First-principles data

Ba3Ru2O9 (space group R-3c) (bands: r2scan, kelvin: 600) was studied in r2SCAN+DMFT on the frontier bands at 600 K, where its z component of the instantaneous local moment in frontier-band DMFT equals 1.98 Bohr magnetons.
Within r2SCAN+DMFT on the frontier bands at 600 K, Ru2Lu2O7 (space group Fd-3m, no. 227) (bands: r2scan, kelvin: 600) is found to have a z component of the instantaneous local moment in frontier-band DMFT of 1.97 Bohr magnetons.